Simulation summary

With r2SCAN+rVV10, we obtain for hydroxylated anatase TiO2(001) with 4.7 terminal OH/nm² after adsorption of 3.1 HF/nm² (in-plane supercell area: 1.28 nm2) (remark: from a provisional projection) a mean F-Ti ICOHP (added F bonded to 1 Ti) of -5.45 eV and a mean F-Ti bond order ICOBI (added F bonded to 1 Ti) of 0.76.